Computed values

[DD-PBE0 on HSE06 geometries] monoclinic hafnium oxide, defect pair of a F atom occupying an O lattice site and a Sc atom occupying a Hf lattice site, charge -1, spin 1/2, on the O site with 3 Hf at a mean 2.08 Å, about C1 symmetry, nucleus: Hf with 7 O at 2.07 to 2.24 Å, 3.22 Å from the atom with the most spin (remark: hardly checked against measurements for such a metal; the orbital term is left out, and may be large; the isotropic part lacks core polarization): isotropic ¹⁷⁷Hf hyperfine coupling a = -17.5 MHz, axial ¹⁷⁷Hf hyperfine coupling b (A∥ = a + 2b) = 5.80 MHz